First-principles data

crystal & symmetry & case & theory & remark & result & observed \\
\hline
rhombohedral AuSiP & R3m & gap: own, wavelength: 589, thickness: 500 & r²SCAN with independent particles and r²SCAN+rVV10's gap & - & polarization anisotropy of the absorption onset 0.05 eV; optical absorption coefficient α at 589 nm 18.15 per μm; photovoltaic efficiency limit for an absorber thickness of 500 nm 27.0 %; electronic contribution to the relative permittivity at the independent-particle level 12.94 & - \\
tetragonal Ba$_2$CuScO$_4$ & P4/mmm & (101) slab & r2SCAN & - & VBM depth below vacuum 3.12 eV & - \\
monoclinic Sc$_2$RuSi$_2$ & C2/m & spin-orbit: if heavy & r²SCAN with the coupling to phonons & - & Sommerfeld constant from r2SCAN with any spin-orbit coupling correction included 10.32 mJ/(mol K²) & - \\
monoclinic Cs$_3$P$_2$ & C2/c & - & HSEsol & - & calculated electronic band gap 0.24 eV & - \\
CaMg2N2 & P-3m1 & - & ensemble Monte Carlo (on r²SCAN's valleys corrected by HSE06) & - & relative decrease in electron velocity between the peak-velocity field and twice that field 12 %; peak electron drift velocity 1.70 10⁷ cm/s; field strength at which the electron drift velocity rises to 90% of its maximum 120 kV/cm; electron mobility parallel to the electric field (Monte Carlo) 320 cm2/V·s; average carrier energy for electrons under a 300 kV/cm applied field 0.349 eV; transient electron drift velocity averaged over the initial 50 nm at 300 kV/cm 2.00 10⁷ cm/s & - \\
tetragonal ordered MgSn$_{0.5}$Ge$_{0.5}$P$_2$ & I$\bar{4}$ & - & r²SCAN with independent particles and HSE06's gap, where absorption reaches 1 per μm & - & photon energy at which the absorption coefficient reaches 1 μm⁻¹ 2.54 eV & - \\
triclinic TlTeSe$_2$ & P$\bar{1}$ & ($\bar{1}$11) slab & r²SCAN+rVV10 & perhaps lowered by a distortion & E$_{surf}$ 0.21 J m⁻² & - \\
monoclinic Ni$_2$Co(PO$_4$)$_2$ & P2$_1$/c & - & r²SCAN+U, with HSE06's ε∞ & - & static dielectric constant 6.5 & - \\
monoclinic SnGe$_2$As$_3$ & C2/m & - & r²SCAN+rVV10 & - & calculated electronic band gap 0.25 eV & - \\
NiBe2 & Fddd & - & r2SCAN & - & r2SCAN resistivity of a square wire of width 8 nm at 300 K, including any spin-orbit correction 17.9 μΩ cm; electron transport relaxation time τ$_{tr}$ at 300 K (Drude model, r2SCAN, incl. any SOC correction) 18.6 fs; electrical resistivity due to phonon scattering at 77 K in the Ziman approximation, using r2SCAN with any correction for spin-orbit interaction 0.88 μΩ cm; plasma frequency (r2SCAN, with any SOC correction) 5.06 eV; r2SCAN phonon-limited temperature coefficient of resistivity α at 300 K with any correction for spin-orbit coupling 0.459 % per K; maximum-to-minimum directional resistivity ratio from r2SCAN with any spin-orbit coupling correction 2.43 & - \\
tetragonal RbNa$_2$NbO$_4$ & I$\bar{4}$2m & (100) slab & r2SCAN & - & E$_{surf}$ 0.58 J m⁻² & - \\
hexagonal Mg$_2$MnFe$_3$ & P6$_3$/mmc & - & r2SCAN & - & ΔH$_f$ 0.15 eV atom⁻¹ & - \\
monoclinic sodium zinc orthosilicate & Pc & - & r²SCAN+rVV10 & - & crystallographic density D$_x$ 3.43 g cm⁻³; E$_{compound}$ − E$_{competing}$ phases -18 meV per atom; E$_{coh}$ per atom 4.88 eV atom⁻¹ & density 3.4 g/cm³ (single crystal) \\
monoclinic CuWO$_3$F$_2$ & P2$_1$/m & - & r²SCAN+U & - & ΔH$_f$ -2.08 eV atom⁻¹ & - \\
monoclinic ZnInGeAs$_3$ & Cm & - & r²SCAN+rVV10 & - & crystallographic density D$_x$ 5.47 g cm⁻³; E$_{compound}$ − E$_{competing}$ phases 26 meV per atom; E$_{coh}$ per atom 3.17 eV atom⁻¹; DOS at the Fermi level 0.00 per eV per atom & - \\
orthorhombic Th$_2$Cu$_5$Al$_5$ & Pmmm & - & r2SCAN & - & ΔH$_f$ -0.45 eV atom⁻¹ & - \\